DFT results

Compound; Method; Molar reaction enthalpy at 298 K [kJ/mol]; ΔS_rxn (298 K, 1 bar) [J/(mol K)]
gas-phase reaction SiCl2 → SiCl + Cl; PBE0-D3(BJ); 430.3; 121